compound	space group	system	functional	remark	specific surface energy [J/m2]
(0 1 1)-oriented γ-selenium dioxide surface	-	-	r²SCAN+rVV10	may be polar	0.57
sodium tellurite (Na2TeO3)	P21/c, #14	(0 1 1) surface	r2SCAN meta-GGA	-	0.24
V2O5	P21/c	(10-2) surface	r2SCAN meta-GGA	-	0.32
(2-1-13)-oriented BI7Si surface	R3, #146	-	r2SCAN meta-GGA	-	0.03
(1 1 1)-oriented MnMo surface	Pm-3m, #221	-	r2SCAN meta-GGA	-	2.53
Li2YMn2Zr2N6H	Cm	(131) surface	r2SCAN meta-GGA	-	1.05
TiGeSi	Cmcm	(131) surface	r2SCAN meta-GGA	-	1.42
(1 0 2)-oriented AlHf2IrLi2PtSn surface	I212121, #24	-	r2SCAN meta-GGA	-	1.79
vanadium arsenide (VAs)	P63/mmc, #194	(1 1 1) surface	r²SCAN+rVV10	-	1.59
MoFe3Al6Si2	R-3m	(0001) surface	r2SCAN meta-GGA	-	1.57
SrYCuFeO5	P4mm	(103) surface	r²SCAN+U	may be polar	1.15
(1 1 -1)-oriented HLi3O5W surface	P-1, #2	-	r2SCAN meta-GGA	-	0.45
(0001)-oriented GaO2Sn surface	R-3m, #166	-	r2SCAN meta-GGA	-	0.31
(0 1 0)-oriented Co5RuY4 surface	C2, #5	-	r2SCAN meta-GGA	-	1.19
(0 1 0)-oriented B2C5LiN surface	Imm2, #44	-	r2SCAN meta-GGA	-	0.32
(3 3 1)-oriented Ba2BrNaO6 surface	Fm-3m, #225	-	r2SCAN meta-GGA	-	0.83
(2 0 -1)-oriented Fe6La4O15 surface	Cm, #8	-	r2SCAN meta-GGA	may be polar	1.05
CuMg2AlTe4	I-42m	(211) surface	r²SCAN+rVV10	-	0.57
(1 1 1)-oriented Ta3W surface	P4/nmm, #129	-	r2SCAN meta-GGA	-	2.95
(2 1 0)-oriented CMn2V surface	Pnma, #62	-	r2SCAN meta-GGA	-	2.80
(1 -1 1)-oriented Al5Be4Ni3O16 surface	P1, #1	-	r2SCAN meta-GGA	-	1.73
iron palladium (FePd)	I41/amd, #141	(1 0 1) surface	r2SCAN meta-GGA	-	1.78
(1 1 1)-oriented Cr3Si8V surface	P4/mmm, #123	-	r2SCAN meta-GGA	-	2.30
(0 0 1)-oriented Co3Pd2V surface	Pmmm, #47	-	r2SCAN meta-GGA	-	2.01